Calculations on the conversion of adsorbed AlH(CH3)2I and adsorbed ScI2 into adsorbed AlH(CH3)I and adsorbed Sc(CH3)I2 on Al/Sc-terminated Al3Sc(111) with RPBE//rev-vdW-DF2 (remark: this method puts whole depositions too far uphill) yield a reaction energy E_rxn, non-interacting separate adsorbates of -0.12 eV.
Calculations on the reaction Ir(EtCp)* → Ir(cyclo[C(CHCH3)CHCHCHCH])* + H* on Al/Ir-terminated IrAl(110) with r2SCAN+rVV10//rev-vdW-DF2 (remark: this method puts whole depositions too far uphill) yield a reaction energy E_rxn, non-interacting separate adsorbates of -0.30 eV.
Calculations on the reaction Mo(CO)6 → Mo(CO)5* + CO* at a full inhibitor layer of trimethoxy(propyl)silane (bound by Si(nPr)(OMe)3 → SiC5H13O2* + CH2O* + ½ H2; 2.0 per nm²), less one molecule per cell, on clean Mo(110) (supercell area of 1.54 nm²) with optB88-vdW//r2SCAN+rVV10 (remark: not checked against measurements; the inhibitors move aside, over an unknown barrier) yield a reaction energy with the products still adsorbed, referenced to the separated reactants of -5.14 eV.
With rev-vdW-DF2//r2SCAN+rVV10, we obtain for the reaction O-H* + MoO2Br2 → O-MoO2Br* + HBr at a full inhibitor layer of acetylacetone (enol) (bound by Hacac + OH* → C5H7O2* + H2O; 3.6 per nm²), less one molecule per cell, on amorphous Al2O3 with 7.2 OH per nm² (1.11 nm² cell) (remark: not checked against measurements; one patch of a glass that a learned potential made; the slab has a lower form) a reaction energy with the products still adsorbed, referenced to the separated reactants of -0.53 eV and an energy of the separated products relative to the separated reactants of -0.57 eV.